| Formula | Case | Method | Remark | Segregation energy referenced to the identical defect in bulk Al3Sc (negative values favor segregation) [eV] |
|---|---|---|---|---|
| diffusion of the pair of substitutional Mo and a vacancy on Al sites along the coincidence interface of Al3Sc(111) with O-terminated α-quartz SiO2(0001) | periodic interface cell with 3:4 surface cells, 30° between the lattices, SiO2 strain 1.7% × 1.7% | RPBE | the same calculation in r2SCAN missed its lab check; an idealized interface; a lower structure may exist | -2.06 |
| diffusion of the pair of substitutional Si and a vacancy on Al sites along the Σ5 (210)[001] symmetric tilt grain boundary in L12 Al3Sc | - | r2SCAN meta-GGA | not checked against measurements | -1.30 |
| diffusion of the interstitial H along the coincidence interface of Al3Sc(111) with N-terminated TiN(111) | periodic interface cell with 1:4 surface cells, 0° between the lattices, TiN strain -3.4% × -3.4% | RPBE | the same calculation in r2SCAN missed its lab check; an idealized interface | -0.78 |
| diffusion of the interstitial H along the coincidence interface of Al3Sc(111) with Si-terminated 3C-SiC(111) | periodic interface cell with 4:13 surface cells, 13.9° between the lattices, SiC strain 4.1% × 4.1% | r2SCAN meta-GGA | this method missed its lab check; an idealized interface | -0.96 |